Simulation summary

CdInSbSe [R3m] by r2SCAN+rVV10 → average net Bader charge per Cd atom 0.70 e, average net Bader charge per In atom 0.66 e, average net Bader charge per Sb atom -0.52 e, average net Bader charge per Se atom -0.83 e
KAcSnO$_{4}$ [I4mm] by r2SCAN → average net Bader charge per K atom 0.82 e, average net Bader charge per Ac atom 2.27 e, average net Bader charge per Sn atom 2.54 e, average net Bader charge per O atom -1.41 e
FePt$_{2}$Ag [R-3m] by r2SCAN → average net Bader charge per Fe atom 0.71 e, average net Bader charge per Pt atom -0.43 e, average net Bader charge per Ag atom 0.15 e
TlPbGeCl$_{5}$ [C2/c] by r2SCAN+rVV10 → average net Bader charge per Tl atom 0.77 e, average net Bader charge per Pb atom 1.34 e, average net Bader charge per Ge atom 1.16 e, average net Bader charge per Cl atom -0.65 e
KSi$_{2}$O$_{4}$(OH) [C2/m] by r2SCAN → average net Bader charge per K atom 0.89 e, average net Bader charge per H atom 0.67 e, average net Bader charge per Si atom 3.34 e, average net Bader charge per O atom -1.65 e
Ca3SmSb3 [Cc] by r2SCAN+rVV10 → average net Bader charge per Ca atom 1.38 e, average net Bader charge per Sm atom 1.55 e, average net Bader charge per Sb atom -1.90 e
Hf$_{2}$Mn$_{3}$Ni [R-3m] by r2SCAN → average net Bader charge per Hf atom 1.13 e, average net Bader charge per Mn atom -0.38 e, average net Bader charge per Ni atom -1.12 e
AcCrO$_{4}$Cl [C2/m] by r2SCAN → average net Bader charge per Cr atom 2.22 e, average net Bader charge per Ac atom 2.40 e, average net Bader charge per Cl atom -0.75 e, average net Bader charge per O atom -0.97 e